DFT results

We ran HSE06 on r2SCAN+rVV10 geometries on antipolar orthorhombic (Pbca) HfO2 with Sr on 6.25% of the cation sites and compensating vacancies on 3.12% of the O sites, with the dopants filling adjacent cation planes in turn, normal to the polar phase's b axis (stress-free, Hf30Sr2O62 cell) (remark: not checked against measurements) and found that its E_HOMO − E_HOMO(polar Pca2_1 phase), anion-aligned is 0.00 eV and its conduction band edge relative to that of the polar Pca21 phase, with levels aligned at the anions is 0.62 eV.

We ran HSE06 on r2SCAN+rVV10 geometries on antipolar orthorhombic (Pbca) Hf0.5Zr0.5O2 doped with 6.25 cat.% Y, charge-compensated by oxygen vacancies on 1.56% of the O sites (stress-free, one quasi-random Hf15Zr15Y2O63 cell) (remark: not checked against measurements) and found that its E_HOMO − E_HOMO(polar Pca2_1 phase), anion-aligned is -0.09 eV and its conduction band edge relative to that of the polar Pca21 phase, with levels aligned at the anions is 0.04 eV.

When Mn-doped orthorhombic Pbcn HfO2 with 3.12% of cation sites doped and charge-compensating O vacancies on 1.56% of O sites (stress-free, one quasi-random Hf31MnO63 cell) is calculated with HSE06 on r2SCAN+rVV10 geometries (remark: not checked against measurements), the E_HOMO − E_HOMO(polar Pca2_1 phase), anion-aligned is 0.38 eV and the conduction band edge relative to that of the polar Pca21 phase, with levels aligned at the anions is -0.14 eV.

We ran HSE06 on r2SCAN+rVV10 geometries on tetragonal (P42/nmc) ZrO2 with Ca on 9.38% of the cation sites and compensating vacancies on 4.69% of the O sites (stress-free, one quasi-random Zr29Ca3O61 cell) (remark: not checked against measurements; the polar phase is strongly distorted) and found that its E_HOMO − E_HOMO(polar Pca2_1 phase), anion-aligned is -0.11 eV and its conduction band edge relative to that of the polar Pca21 phase, with levels aligned at the anions is 0.47 eV.

We ran HSE06 on r2SCAN+rVV10 geometries on the tetragonal (P42/nmc) phase of HfO2 doped with Zn on 9.38% of cation sites, with 4.69% of the O sites vacant for charge compensation (stress-free, one quasi-random Hf29Zn3O61 cell) (remark: not checked against measurements; the tetragonal cell is distorted, and is tetragonal only on average) and found that its E_HOMO − E_HOMO(polar Pca2_1 phase), anion-aligned is -0.04 eV and its conduction band edge relative to that of the polar Pca21 phase, with levels aligned at the anions is 0.68 eV.

When monoclinic (P21/c) ZrO2 with Sr on 6.25% of the cation sites and compensating vacancies on 3.12% of the O sites (stress-free, one quasi-random Zr30Sr2O62 cell) is calculated with HSE06 on r2SCAN+rVV10 geometries (remark: not checked against measurements), the E_HOMO − E_HOMO(polar Pca2_1 phase), anion-aligned is 0.00 eV and the conduction band edge relative to that of the polar Pca21 phase, with levels aligned at the anions is -0.15 eV.

We ran HSE06 on r2SCAN+rVV10 geometries on the P21/c monoclinic phase of Hf0.5Zr0.5O2 with Dy dopants at 18.8% of cation sites and charge-neutralizing O vacancies at 4.69% of sites (stress-free, one quasi-random Hf13Zr13Dy6O61 cell) (remark: not checked against measurements; the polar phase is strongly distorted; a more distorted form of the stress-free polar phase is lower; 4f levels left out) and found that its E_HOMO − E_HOMO(polar Pca2_1 phase), anion-aligned is -0.06 eV and its conduction band edge relative to that of the polar Pca21 phase, with levels aligned at the anions is -0.13 eV.

When HfO2:Al,Nb (3.12 and 3.12 cat%, respectively) in the monoclinic P21/c phase (stress-free, one quasi-random Hf30AlNbO64 cell) is calculated with HSE06 on r2SCAN+rVV10 geometries (remark: not checked against measurements), the E_HOMO − E_HOMO(polar Pca2_1 phase), anion-aligned is 0.02 eV and the conduction band edge relative to that of the polar Pca21 phase, with levels aligned at the anions is -0.02 eV.

We ran HSE06 on r2SCAN+rVV10 geometries on lanthanum- and fluorine-doped tetragonal Hf0.5Zr0.5O2 (space group P42/nmc) with La on 12.5% of the cation sites and F on 6.25% of the anion sites (stress-free, one quasi-random Hf14Zr14La4O60F4 cell) (remark: not checked against measurements; the tetragonal cell is distorted, and is tetragonal only on average) and found that its E_HOMO − E_HOMO(polar Pca2_1 phase), anion-aligned is -0.08 eV and its conduction band edge relative to that of the polar Pca21 phase, with levels aligned at the anions is 0.02 eV.

When tetragonal (P42/nmc) Hf0.5Zr0.5O2 with La on 12.5% of the cation sites and compensating vacancies on 3.12% of the O sites (stress-free, one quasi-random Hf14Zr14La4O62 cell) is calculated with HSE06 on r2SCAN+rVV10 geometries (remark: not checked against measurements; the tetragonal cell is distorted, and is tetragonal only on average), the E_HOMO − E_HOMO(polar Pca2_1 phase), anion-aligned is -0.03 eV and the conduction band edge relative to that of the polar Pca21 phase, with levels aligned at the anions is 0.13 eV.

When undoped tetragonal HfO2 (P42/nmc) with charge-uncompensated vacancies on 4.69% of O sites (stress-free, Hf32O61 cell) is calculated with HSE06 on r2SCAN+rVV10 geometries (remark: not checked against measurements), the E_HOMO − E_HOMO(polar Pca2_1 phase), anion-aligned is 0.12 eV and the conduction band edge relative to that of the polar Pca21 phase, with levels aligned at the anions is 0.37 eV.

When ZrO2:Lu,Ta (3.12 and 3.12 cat%, respectively) in the monoclinic P21/c phase (stress-free, one quasi-random Zr30LuTaO64 cell) is calculated with HSE06 on r2SCAN+rVV10 geometries (remark: not checked against measurements), the E_HOMO − E_HOMO(polar Pca2_1 phase), anion-aligned is -0.01 eV and the conduction band edge relative to that of the polar Pca21 phase, with levels aligned at the anions is -0.13 eV.

We ran HSE06 on r2SCAN+rVV10 geometries on Ge-substituted ZrO2 in the antipolar orthorhombic Pbca structure (3.12% of cation sites) with uncompensated vacancies on 1.56% of the O sublattice (stress-free, one quasi-random Zr31GeO63 cell) (remark: not checked against measurements) and found that its E_HOMO − E_HOMO(polar Pca2_1 phase), anion-aligned is -0.01 eV and its conduction band edge relative to that of the polar Pca21 phase, with levels aligned at the anions is 0.00 eV.

We ran HSE06 on r2SCAN+rVV10 geometries on Ce-doped Pbcn HfO2 (12.5 cat.% Ce) (stress-free, one quasi-random Hf28Ce4O64 cell) (remark: not checked against measurements) and found that its E_HOMO − E_HOMO(polar Pca2_1 phase), anion-aligned is -0.31 eV and its conduction band edge relative to that of the polar Pca21 phase, with levels aligned at the anions is -0.19 eV.

When P21/c Hf0.25Zr0.75O2 with 6.25% of the cations replaced by Ce (stress-free, one quasi-random Zr23Hf7Ce2O64 cell) is calculated with HSE06 on r2SCAN+rVV10 geometries (remark: not checked against measurements), the E_HOMO − E_HOMO(polar Pca2_1 phase), anion-aligned is -0.01 eV and the conduction band edge relative to that of the polar Pca21 phase, with levels aligned at the anions is 0.07 eV.

When non-polar orthorhombic (Pbcn) HfO2 with In on 18.8% of the cation sites and compensating vacancies on 4.69% of the O sites (stress-free, one quasi-random Hf26In6O61 cell) is calculated with HSE06 on r2SCAN+rVV10 geometries (remark: not checked against measurements), the E_HOMO − E_HOMO(polar Pca2_1 phase), anion-aligned is -0.30 eV and the conduction band edge relative to that of the polar Pca21 phase, with levels aligned at the anions is -0.32 eV.